compound, symmetry, case, functional, remark, result
a shorted capacitor of polar (Pca21) HfO2 (001) between Ti-ended TiN(111) electrodes, -, "8 cation planes thick, rock-salt TiN strained to fit the film, abrupt single-domain model, polarization counted from cubic fluorite, with 1/2 O removed and 1/2 N added for each outermost cation at its top interface, polarized toward the top interface", RPBE on r²SCAN+rVV10 geometries, not checked against measurements; includes any change in the interface's reconstruction, "energy change from the stoichiometric interface (relative to O2 and N2 at 0 K, uncorrected) 1.91 eV per O replaced"
an O vacancy near the interface of SiO2 on Si0.5Ge0.5(001) strained to Si, -, "5.7 Å into the amorphous SiO2 from interface 1, total charge 0, reaction: Si-Si + HF → Si-F + H-Si", RPBE + transition-state theory with a kT/h prefactor, one path at one site in one model; the reactants have a lower arrangement; not checked against measurements, log10(kf/s⁻¹) with zero-point energy correction at 125 °C -1.6; log10(kf/s⁻¹) with zero-point energy correction at 400 °C 4.6
the aqueous cleavage of the Al-O bond of Al(OH)2(H2O)-OAl(OH)2(H2O) (a cluster model of Al2O3) by Cl⁻, -, "3 further explicit waters, etchant at 1 mol/L, a path on which the metal first binds the new group", LC-ωPBE-D3(BJ)/SMD//B3LYP-D4, "this method missed its lab check; includes the metal's uptake of water; the metal may hold too few waters; forms with a further bridge, which can be much lower, were left out", "relative Gibbs energy ΔG of the intermediate (bond uncleaved, incoming non-water group bound to the metal, 25 °C, separated reactants as zero) 1.8 kJ/mol; ΔG(separated reactants → product complex) at 25 °C 11.6 kJ/mol"
diamond cubic Si, -, "Au–Ga complex (Au_Si–Ga_Si), most stable geometry for each charge state", DD-r²SCAN, the spin is unsure, "relaxation volume in charge state 0 6.6 Å3; slope of the defect formation energy versus biaxial strain in the (001) plane (tensile positive) for charge state 0 -51 meV/%; dE_f/dε for uniaxial stress ∥ [110] (ε > 0 in tension, q = 0, min. over orientations) -57 meV/%; strain sensitivity of the defect formation energy under [110] uniaxial tensile stress, signed maximum over orientations (q = 0) 9 meV/%"
amorphous phase of In-Ga-Zn-O with 1:2:1 cation stoichiometry, -, "O atom (bonded to 3 Ga; 3.66 Å from the defect) at an O vacancy holding one H (charge -1; as H on metal; the missing O was bonded to 1 In, 1 Ga and 1 Zn; nearest metals Ga at 1.6 Å, Zn at 1.7 Å, In at 2.5 Å, Zn at 3.2 Å and Ga at 3.2 Å)", HSE06 on r²SCAN geometries, "such values missed their lab check; a learned potential made the glass; metals trap two of the electrons, and in HSE06 such forms are almost never as stable as charge +1", ¹⁷O quadrupolar coupling constant C_Q 5.50 MHz
"hydrolysis TS of the Ti-O bond in the TiO2 cluster model TiF3-OTi(OH)3, solvated in water", -, "3 further explicit waters, in pure water, hydrolysis; at this point: Ti-O breaks", B3LYP-D4/C-PCM, -, imaginary frequency (absolute value) 88 cm⁻¹
low quartz SiO2(10-10) with 7.6 vicinal silanols per square nanometre, -, "etch step (*O)2Si(OH)2 + H2O(g) + H2O(g) → (*O)Si(OH)3 + *OH + H2O(g) (H2O breaking the Si-O back bond, with a second H2O as the proton's relay; once the site has reacted with 1 H2O), 1.31 nm² surface cell", HSE06-D3(BJ)//r²SCAN+rVV10 with a ωB97M-V cluster correction, not checked against measurements; a better way to the gas may need less, desorption energy E_des of the volatile product 0.43 eV
α-Al2O3, -, "C–Ca complex (C_Al–Ca_Al), charge +1, spin 1/2, about C1 symmetry, nucleus: O with 2 Al at 1.80 to 1.83 Å and 1 Ca at 2.08 Å, with the most spin", DD-PBE0 on HSE06 geometries, "a lower, rearranged state exists", ¹⁷O isotropic hyperfine coupling constant -84.1 MHz; ¹⁷O anisotropic HFCC A_aniso (A∥ = A_iso + 2A_aniso) -111 MHz; ¹⁷O NQCC -12.8 MHz; Voronoi spin population of the atom 0.701 electrons
Ti-site Ag in amorphous TiB2, -, average over sites, PBEsol on r²SCAN geometries, not checked against measurements; a learned potential made the glass; sites were chosen for an easy hop of the host's atom, hopping barrier to a neighbouring vacant Ti site 0.84 eV
"rutile GeO2:Si (P42/mnm) with Si_Ge on 4.17% of Ge sites, 1.5×10²¹ cm⁻³", -, "periodic charge-neutral doping, pristine r2SCAN lattice constants, SOC not included", TASK on r²SCAN geometries, not checked against measurements, "doped-to-undoped conduction band velocity ratio at the filling level for one electron per dopant, corrected for supercell band folding 0.98; unfolded conduction band (CB) weight at the Fermi level for an electron density equal to the dopant density 99 %; contribution of silicon orbitals to the conduction band at the hypothetical Fermi surface for one electron per dopant 0.6 %; contribution of the replaced host atom to the conduction band before doping, at the Fermi level for one electron per dopant 2.4 %"
"one Zr atom on free-standing monolayer 1H-MoTe2 with two Te vacancies, one in each face and as close as they can be", -, -, r²SCAN+rVV10, "this method missed its lab check; at its deepest site the atom has taken the place of one Mo, which it pushed off", "E_bind at the most favourable binding site, free-atom reference, positive when bound 6.26 eV; most favourable site energy per Zr atom relative to bulk Zr -0.30 eV; energy at the most stable site relative to an adatom on the pristine sheet -4.01 eV"
RuSi, Pm-3m, "I in an interstitial position, minimum-energy configuration, I_Si plus kicked-out Si, I coordination 8 Ru + 7 Si, off-lattice host Si", r²SCAN, -, shortest I-Ru interatomic distance 2.64 Å; shortest I-Si interatomic distance 2.89 Å; d(I–V_Si) with the vacancy at the nearest ideal Si site 0.12 Å
monoclinic HfO2, P21/c, "Ti on Hf's site next to interstitial Li, net spin 1 μB at charge +2 and 0 μB at charge +1", DD-r²SCAN, the same atoms are lower as another defect; such values missed their lab check, vertical emission energy for recombination of a conduction band electron with the defect in charge state +2 4.49 eV
clean Pd(111), -, "C atom (in CH3; bonded to 3 H, and to Pd of the surface) of the adsorbed product of the step AlMe3 → AlMe2* + Me*, 0.95 nm⁻² coverage", r²SCAN+rVV10, the product may have lower forms, bond distance R(C–H) 1.09 Å; adsorbate–surface C–Pd bond length 2.04 Å; vertical distance above the highest heavy atom of the adsorbate-free surface 2.1 Å
amorphous phase of In-Ga-Zn-O with 2:2:1 cation stoichiometry, -, "O atom (bonded to 2 In and 1 Ga; 3.11 Å from the defect) at interstitial H (charge -1; as a hydroxyl; nearest metals In at 2.6 Å, Ga at 2.7 Å, In at 2.8 Å, Ga at 2.8 Å and In at 2.8 Å)", r²SCAN, "such values missed their lab check; a learned potential made the glass; metals trap two of the electrons, and in HSE06 such forms are almost never as stable as charge +1; includes a lasting rearrangement of the glass", ¹⁷O quadrupolar coupling constant C_Q 4.58 MHz; EFG asymmetry parameter η 0.72
NbF4I + HI → NbF3I2 + HF (gas-phase protonolysis), -, -, CCSD(T)//ωB97X-D3(BJ), "the same calculation in ωB97M-V missed its lab check on activation energies; its basis overbinds saddles with such heavy atoms, so the barrier is probably too low", ΔH‡(298 K) relative to separated reactants on the singlet surface 34.8 kJ/mol
bixbyite In2O3, Ia-3, "Al–N complex (Al_In–N_O), charge 0, spin 1/2, on the In site with 6 O at a mean 2.18 Å, about C1 symmetry, nucleus: O with 4 In at 2.16 to 2.24 Å, 2.97 Å from the atom with the most spin", HSE, -, p contribution to the site's PAW-sphere spin magnetisation 0.021 electrons
6-cation-layer (0001) free-standing slab of La2O3 in the hexagonal P-3m1 phase, -, "indexed on a 3.9 × 3.9 × 6.1 Å cell, 2×2 cell, bare, 1 Al for La per 53 Å² cell, dopants in the middle layers", r²SCAN+rVV10, not checked against measurements, "average bond-vector change from doping in the 1-from-surface cation layer, both-face mean 0.12 Å; average bond-vector change from doping in the 2-from-surface cation layer, both-face mean 0.15 Å; average bond-vector change from doping in the 3-from-surface cation layer, both-face mean 0.33 Å"
Pt(001)/P4mm-BaTiO3(001)/Pt(001) junction in short circuit, -, "17 cation planes, BaO termination, platinum (fcc) strained to fit the film, abrupt single-domain model, lead replacing every outermost cation at the top interface, polarization pointing away from the top", TASK on r²SCAN+rVV10 geometries, the same calculation in HSE06 missed its lab check, Schottky barrier for electrons ΦBn (P away from the contact) 1.04 eV; electron injection barrier at the electrode to which the polarization points 1.37 eV; hole SBH at the interface on the tail side of the polarization vector 1.59 eV; p-type SBH (polarization into the interface) 1.26 eV
alpha-Ge, -, "Bi–C complex (Bi_Ge–C_Ge), at the measured lattice, charge 0, spin 1/2, about C3v symmetry, nucleus: Ge with 4 Ge at 2.45 Å, 8.37 Å from the atom with the most spin, mean of 3 alike", HSE, -, Voronoi spin population of the atom 0.015 electrons; atomic s spin population ρs (PAW sphere) 0.003 electrons; p contribution to the site's PAW-sphere spin magnetisation 0.005 electrons
amorphous phase of In-Ga-Zn-O with 1:4:1 cation stoichiometry, -, "O atom (of a hydroxyl; neighbours Ga at 1.97 Å (which has 5 O), Ga at 2.08 Å (5 O), Ga at 2.11 Å (5 O); H at 0.990 Å; 0.99 Å from the defect) at interstitial H (charge -1; as a hydroxyl; nearest metals Ga at 2.3 Å, Ga at 2.5 Å, Ga at 2.5 Å, Ga at 2.6 Å and Ga at 2.7 Å)", r²SCAN ΔSCF, "a learned potential made the glass; it may ionize in a larger cell; metals trap two of the electrons, and in HSE06 such forms are almost never as stable as charge +1; without the cell's charged background, about 0.2 eV higher per unit of positive charge", O 1s core-level binding energy shift relative to the O average in the defect-free film 1.24 eV
reaction Mo(CH2CHCH2)Cp(CO)2* → MoCp(CO)2* + CH2CHCH2* on Mo(321) precovered with 1.8 (Cp) per nm², -, surface cell area 1.67 nm², harmonic transition-state theory on optB88-vdW//rev-vdW-DF2, "the same calculation in rev-vdW-DF2 missed its lab check on clean surfaces' barriers; an adsorbate's ring lies on the surface, and has nearly left its metal; it may split as it lands; the barrier may be far too high, as the path may not begin at the reactant's lowest pose; DFT didn't follow the whole path; may be too fast, as any rise to the separated fragments isn't counted", log10 kf(200 °C) in s⁻¹ 6.9; log10 kf(300 °C) in s⁻¹ 8.2; log10 kf(400 °C) in s⁻¹ 9.1
InP, F-43m, "magnesium on the indium sublattice at the In-core 90° Shockley partial dislocation, Burgers vector 1/6⟨112⟩, line along ⟨110⟩, glide plane (111), core structure: glide set, with the double-period reconstruction, one defect per 16.7 Å of line", r²SCAN, "this method missed its lab check in Si; includes the potential of a charged line, which depends on the cell", "Eb to the dislocation, attraction positive, EF − E_VBM = 64% of Eg, q = +1 at the core and -1 in the bulk 0.33 eV; dislocation binding energy of the defect with charge -1, positive if attractive 0.00 eV"
trigonal LiNbO3, -, Rh replacing Nb, r²SCAN, -, "net atomic charge of Rh from Bader analysis, defect charge state +2 2.06 e; net atomic charge of Rh from Bader analysis, defect charge state +1 2.03 e; net atomic charge of Rh from Bader analysis, defect charge state 0 1.90 e; net atomic charge of Rh from Bader analysis, defect charge state -1 1.72 e; net atomic charge of Rh from Bader analysis, defect charge state -2 1.50 e; net atomic charge of Rh from Bader analysis, defect charge state -3 1.34 e"